DFT results

Calculations on Ga2Zn2O5 (R3m) with r²SCAN yield a cell volume per atom of 10.9 Å³/atom.
With r2SCAN+rVV10, we obtain for Sn3K4Se8 (Ccce) a cell volume per atom of 30.9 Å³/atom.